Calculated properties

## the gas-phase dissociative ionization e⁻ + Hf(NMe2)3(OiPr) → Hf(NMe2)2(OiPr)⁺ + NMe2 + 2 e⁻
PBE0-D3(BJ)//ωB97X-D3(BJ) results
remark: not checked against measurements
Eth (thermochemical, 0 K): 9.30 eV

## low-density a-InGaZnO4 (ρ = 5.53 g/cm³), O atom (bonded to 1 Ga and 2 Zn; 2.94 Å from the defect) at interstitial H (charge +1; as a hydroxyl; nearest metals Zn at 2.5 Å, In at 2.6 Å, Zn at 2.6 Å, Ga at 2.7 Å and Zn at 2.9 Å)
DFT (r2SCAN) results
remark: such values missed their lab check; a learned potential made the glass; the structure isn't a minimum in HSE06; includes a lasting rearrangement of the glass
¹⁷O QCC (C_Q): 5.31 MHz
quadrupolar asymmetry parameter ηQ: 0.49

## SiPh(OMe)3 adsorbed on amorphous SiO2 with 2.1 OSiMe3 and 2.1 OH per nm², coverage 0.69 per nm², intact
HSE06-D3//r2SCAN+rVV10 results
remark: not checked against measurements; distant slab atoms move, so it may depend on the cell's size; one small patch, and a learned potential made the glass; the surface is metastable, as it has a lower form
adsorption energy (negative if bound): -0.97 eV

## bare monoclinic HfO2(-111), F atom (bonded to C; one of 3 alike) of intact adsorbed CF4, coverage 0.76 per nm²
r2SCAN+rVV10 results
fluorine–carbon bond length: 1.31 Å
vertical offset Δz from the highest non-H atom of the pre-adsorption surface: 3.3 Å